Computed values

Co2BiAsS2 (P2_1, no. 4) was studied in DFT-PBEsol, where its K_0 equals 136 GPa.
B2 MgLa (Pm-3m) was studied in HSE12+SOC, where its K_0 equals 34 GPa.
Ta2Co3NiSi4 (C222) was studied in DFT (r2SCAN), where its K_0 equals 227 GPa.
Gd3Pt2AuIn3 (P-62m) (on the lattice of La3Pt2AuIn3) was studied in SevenNet-l3i5 (machine-learned potential), where its K_0 equals 58 GPa.
Within DFT-PBEsol, NaHf2N3 (P-3m1) is found to have a K_0 of 143 GPa.
BiY2FeO6 (R3, no. 146) was studied in DFT (r2SCAN) (remark: not the ground state), where its K_0 equals 138 GPa.
Pd5Ni (C2/m, no. 12) was studied in EAM (force field), where its K_0 equals 190 GPa.
ordered EuZnGe0.5Sn0.5 (P-6m2, no. 187) was studied in HSE12s (remark: doubtful: it relaxed to a cell whose proportions differ from the given one's by over 8%), where its K_0 equals 43 GPa.
Y3Sc3C2 (C2/m, no. 12) (C2/m-ordered, unlike-pair fraction 61%) was studied in SevenNet-l3i5 (machine-learned potential), where its K_0 equals 67 GPa.
Within Stillinger-Weber (force field), Cd5Hg2Te7 (R3m, no. 160) is found to have a K_0 of 43 GPa.
BaV4O6 (P4/mmm, no. 123) was studied in SevenNet-l3i5 (machine-learned potential), where its K_0 equals 104 GPa.
Within DFT-PBEsol, ThSnS3 (P21/m) is found to have a K_0 of 56 GPa.